Calculated properties

compound & symmetry & system & functional & remark & calculated energy band gap [eV] & expt. \\
\hline
LaRu$_3$Si$_2$ & P6/mmm, hexagonal & - & optB88-vdW & - & 0.00 & LaRu3Si2 (phase not stated): band gap = 0 eV (a metal, no gap) \\
BiSbTe$_3$ & C2/m, monoclinic & ultrathin sheet, 1 layer & HSE06 & - & 1.17 & - \\
alpha-CdSO4 & Pmn21 & (100) surface, 9.8 Å film & HSE06@PBE & - & 4.86 & - \\
zinc-blende SnC & F-43m & - & HSE06@PBE & - & 1.68 & - \\
RbSn3 & - & (0001) film, about 8 Å thick & PBE & - & 0.00 & - \\
Cd$_3$ZnTe$_4$ & P$\bar{4}$3m, cubic & - & PBE & - & 0.66 & - \\
SnSi$_2$Ge$_3$ & Pmn2$_1$, orthorhombic & - & HSE06@PBE & doubtful: the step to a band edge, which was taken from another method's bands, may not hold here & 0.83 & - \\
NaGaSe2 & I4/mcm & (101) surface, 7.4 Å film & PBE0@PBE & - & 3.53 & - \\
Bi2Te3 & R-3m & - & HSE06 & - & 0.55 & band gap = 0.15 eV (300 K) \\
ScAu$_2$ & - & (001)-oriented slab, about 13 Å thick & LDA (VWN) & - & 0.00 & - \\
NbWO$_4$ & Cmmm, orthorhombic & (1 0 0) surface, 3.5 Å film & LDA & - & 0.00 & - \\
CdIn$_4$As$_4$S & R3m, rhombohedral & (11$\bar{2}$0) surface, 8.7 Å film & PBE & - & 0.88 & - \\